Calculated properties

r²SCAN predicts that a Ga substitutional on Al (10-fold site) in intermetallic LaAl (Cmcm, No. 63) (1/16 substitution) has a density of electronic states g(E) within roughly 0.4 eV on either side of the Fermi level of 0.617 states/eV per atom.
GGA-PBEsol predicts that a Cd substitutional on Ga (site 2 of 2) in silver gallium selenide (AgGa₂Se₄) (I-4, No. 82) (1/10 substitution) has a density of electronic states g(E) within roughly 0.4 eV on either side of the Fermi level of 0.634 states/eV per atom.
HISS predicts that NiZnAl4 (Fddd) has a density of electronic states g(E) within roughly 0.4 eV on either side of the Fermi level of 0.239 states/eV per atom.
BEEF-vdW gives indium selenide (In₃Se₄) (R-3m, No. 166) a density of electronic states g(E) within roughly 0.4 eV on either side of the Fermi level of 0.208 states/eV per atom.